First-principles data

We ran r2SCAN+rVV10 on C14H30N2O14 in P-1 and found that its EFG tensor eigenvalue Vzz for N is -2.79 ×10²¹ V/m², its N quadrupolar asymmetry parameter ηQ is 0.16, its absolute value of the nuclear quadrupole coupling constant of nitrogen is 1.38 MHz and its frequency of the uppermost N NQR line is 1.09 MHz.
We ran r2SCAN+rVV10 shifted to the HSE06 gap on rhombohedral CsK₂Cu₃As₂ in R-3m and found that its calculated absorption onset relative to the band gap is 0.11 eV, its direct-transition absorption onset at α = 10 × 10⁴ cm⁻¹ is 2.48 eV, its direct absorption coefficient at 589 nm is 3.0 per μm and its ideal solar cell efficiency for a 0.5 μm thick absorber with direct absorption only is 22.0 %.